DFT (PBEsol) gives Ti₂InB (titanium indium boride) in P6₃/mmc, no. 194 a ρ(300 K) for 8 nm × 8 nm wire of 23.6 micro-ohm cm.